Computed values

| compound | case | theory | remark | thickness-mode electromechanical coupling coefficient kt² [%] |
|---|---|---|---|---|
| wurtzite AlN with 2.08% of the anions replaced by As | Al₄₈N₄₇As supercell, zero stress | PBEsol | the same calculation in r2SCAN+rVV10 missed its lab check | 7.6 |
| Cd-doped wurtzite ZnO with Cd on 8.33% of cation sites | (0001) film, biaxial strain ε = 0%, one quasi-random cation arrangement in a Zn₄₄Cd₄O₄₈ cell | r2SCAN | not checked against measurements | 8.5 |
| wurtzite Zn₀.₆₇Mg₀.₃₃O with 4.17% of the anions replaced by Se | unstressed, disorder represented by a single Zn₃₂Mg₁₆O₄₆Se₂ quasirandom cell | HSE06 | not checked against measurements | 11.2 |
| w-Zn₀.₆₇Mg₀.₃₃O with 4.17% Ge and 4.17% compensating vacancies on the cation sublattice | unstressed, disorder represented by a single Zn₂₈Mg₁₆Ge₂O₄₈ quasirandom cell | r2SCAN | not checked against measurements | 15.3 |